Calculated properties

Ge(100)-(2×1) with one SH and one H per dimer, all SH on the same side of the dimer row, reaction S-H* + SiH3(NiPr2) → S-SiH3* + HNiPr2 (first ligand exchange), A = 1.28 nm² per surface cell by HSE06-D3(BJ)//r2SCAN+rVV10 (remark: not checked against measurements) -> adsorption energy before reaction (negative if bound) -0.66 eV, reaction energy (from the separated reactants to the separated products) -0.64 eV, reaction energy (from the separated reactants to the adsorbed products, before desorption) -1.14 eV, desorption energy of the gaseous product 0.50 eV
α-cristobalite SiO₂(101) with a single-silanol surface concentration of 4.9 × 10¹⁴ cm⁻², reaction O-Si(SiCl3)Cl2* + H2 → O-SiH(SiCl3)Cl* + HCl (co-reactant's ligand exchange; following O-H* + Si2Cl6 → O-Si(SiCl3)Cl2* + HCl; the grafted Si is bonded to one O of the surface; SiCl3 = trichlorosilyl), in-plane supercell area of 1.63 nm² by r2SCAN+rVV10 (remark: not checked against measurements) -> adsorption energy before reaction (negative if bound) -0.08 eV, reaction energy (from the separated reactants to the separated products) 0.99 eV, reaction energy (from the separated reactants to the adsorbed products, before desorption) 0.73 eV, desorption energy of the gaseous product 0.26 eV
clean monoclinic HfO₂(001) surface, etch step *HfBr2 + HBr(g) → *HfBr2-Br + H (on 1 O), where Br is shared with Hf (HBr splitting its H-Br bond; once the site has reacted with 2 HBr), surface area of 1.06 nm² per cell by HSE06-D3(BJ)//r2SCAN+rVV10 (remark: not checked against measurements; the surface is metastable, as it has a lower form) -> adsorption energy before reaction (negative if bound) -0.39 eV
uncovered (110) surface of TiO₂ in the rutile structure, ligand transfer O* + SF4 → O-SF3* + F*, which hands F to a top Ti atom (originally bonded to 5 O), surface area of 1.15 nm² per cell by RPBE//r2SCAN+rVV10 (remark: not checked against measurements; sensitive to the slab's thickness) -> adsorption energy before reaction (negative if bound) 0.18 eV, reaction energy (from the separated reactants to the product) -0.53 eV
β-Si₃N₄(0001), surface coverage 6.0 NH₂ nm⁻² and 6.0 NH nm⁻², reaction Fe(CO)5 → Fe(CO)4* + CO (neutral ligand's displacement), A = 1.50 nm² per surface cell by RPBE//r2SCAN+rVV10 (remark: not checked against measurements) -> adsorption energy before reaction (negative if bound) 0.24 eV, reaction energy (from the separated reactants to the separated products) 1.28 eV, reaction energy (from the separated reactants to the separated products, at the best site found) 1.19 eV, reaction energy (from the separated reactants to the adsorbed products, before desorption) 1.63 eV, desorption energy of the gaseous product -0.36 eV
bare (0001)-oriented α-Al₂O₃ surface, etch step CF3I(g) → CF3 (on 1 O) + I (on 1 Al), with the surface's O-Al and O-Al formed (CF3I breaking its C-I bond), simulation cell of 1.37 nm² by RPBE//r2SCAN+rVV10 (remark: not checked against measurements) -> adsorption energy before reaction (negative if bound) -0.03 eV, reaction energy (from the separated reactants to the product) -0.44 eV
Si(111):Br, reaction H(g) + Br* → HBr(g) (abstraction by a radical) at a surface Si atom, A = 1.15 nm² per surface cell by HSE06-D3(BJ)//r2SCAN+rVV10 (remark: not checked against measurements; its electronic state is in doubt) -> adsorption energy before reaction (negative if bound) -0.32 eV
uncovered GaN(101̄0) surface, reaction MeOH → OMe* + H* (dissociative adsorption), A = 0.99 nm² per surface cell by HSE06-D3(BJ)//r2SCAN+rVV10 (remark: not checked against measurements) -> adsorption energy before reaction (negative if bound) -1.18 eV, reaction energy (from the separated reactants to the product) -2.12 eV, reaction energy (from the separated reactants to the product, at the best site found) -2.42 eV